Simulation summary

monoclinic Ca2 Ir1 Ni1 O6 (space group P2₁/c) / PBE+U / energy of formation: -2.13 eV per atom
rhombohedral Nb1 Si2 Ti1 (space group R-3m) / GGA-PBE (remark: doubtful: it includes the strain energy of another functional's geometry) / energy of formation: -0.34 eV per atom
tetragonal Ag2 Au1 Ti1 (space group P4/mmm) / GGA-PBEsol / energy of formation: -0.01 eV per atom
monoclinic C3 Ge13 (space group Cm) / GGA-PBE / energy of formation: 0.44 eV per atom
MnFePtNi (space group Pmmm) / GGA-PBE (remark: doubtful: it includes the strain energy of another functional's geometry) / energy of formation: -0.21 eV per atom
tetragonal Au5 H1 I4 (space group I4/mmm) / PBEsol+D3(BJ) (remark: doubtful: it includes the strain energy of another functional's geometry) / energy of formation: 0.01 eV per atom
MgCd2ZnO4 (space group Pm) / GGA-PBE (remark: doubtful: it includes the strain energy of another functional's geometry) / energy of formation: -1.46 eV per atom
tetragonal As1 In2 P1 (space group P-4m2) / rSCAN / energy of formation: -0.37 eV per atom
hexagonal Al1 C2 V3 (space group P6₃/mmc) / rSCAN (remark: doubtful: it includes the strain energy of another functional's geometry) / energy of formation: -0.66 eV per atom
monoclinic Ga1 In1 O3 (space group Cm) / r²SCAN+D3(BJ) / energy of formation: -1.89 eV per atom
ScAl2InO6 (space group R3) / LDA / energy of formation: -3.09 eV per atom
TaNbW2S8 (space group Pmm2) / LDA / energy of formation: -1.10 eV per atom
cubic Ga1 N4 Sc3 (space group P-43m) / r²SCAN / energy of formation: -1.48 eV per atom
hexagonal Bi1 Sb1 Te4 (space group P-6m2) / GGA-PBE (remark: doubtful: it includes the strain energy of another functional's geometry) / energy of formation: 0.08 eV per atom
hexagonal Pb1 Pt6 Si2 (space group P-62m) / r²SCAN (remark: doubtful: it includes the strain energy of another functional's geometry) / energy of formation: -0.33 eV per atom
trigonal Cd2 S1 Se1 (space group P3m1) / MS2 (remark: doubtful: it includes the strain energy of another functional's geometry) / energy of formation: -0.59 eV per atom
tetragonal Al1 Ca1 La1 O4 (space group I4mm) / SevenNet-l3i5 (machine-learned potential) / energy of formation: -3.19 eV per atom
monoclinic C2 Si1 Ti1 (space group Cm) / GGA-PBE / energy of formation: -0.14 eV per atom
orthorhombic Bi1 Hf2 K1 O6 (space group Amm2) / RPBE / energy of formation: -2.57 eV per atom
orthorhombic Nb2 Pd3 S8 (space group Pbam) / PET-OMat-S+D3(BJ) (machine-learned potential) / energy of formation: -0.77 eV per atom
PbZrO3 (space group P4mm) / r²SCAN / energy of formation: -2.78 eV per atom
cubic Ca2 Mo1 O6 Ti1 (space group Fm-3m) / GGA-PBEsol / energy of formation: -2.93 eV per atom
trigonal LaLuO₃ (lanthanum lutetium oxide) (space group P3m1) / rSCAN (remark: doubtful: it includes the strain energy of another functional's geometry) / energy of formation: -3.75 eV per atom
rhombohedral Al1 As6 Ga7 N2 (space group R3) / GGA-PBEsol / energy of formation: -0.21 eV per atom
hexagonal Al3 C4 Ti2 (space group P6₃/mmc) / PET-MAD-S 1.6 (machine-learned potential) / energy of formation: -0.56 eV per atom
trigonal B1 Ga1 P2 (space group P3m1) / GGA-PBEsol / energy of formation: -0.15 eV per atom
triclinic Cu2 S3 Se1 Sn1 Zn1 (space group P1), ordered, space group P1, 42% unlike pairs / GGA-PBEsol / energy of formation: -0.45 eV per atom
rhombohedral Al1 Ga5 N6 (space group R3) / r²SCAN+rVV10 / energy of formation: -0.87 eV per atom
monoclinic In4 S1 Se1 Te4 (space group C2/m) / SevenNet-l3i5 (machine-learned potential) (remark: doubtful: it includes the strain energy of another functional's geometry) / energy of formation: -0.29 eV per atom
rhombohedral Co2 O15 Rh3 Sr6 (space group R32) / PBE+U / energy of formation: -2.21 eV per atom
VFeP (space group Pnma) / GGA-PBE / energy of formation: -0.83 eV per atom
tetragonal Co1 Ga5 Hf1 (space group P4/mmm) / GGA-PBEsol (remark: doubtful: it includes the strain energy of another functional's geometry) / energy of formation: -0.40 eV per atom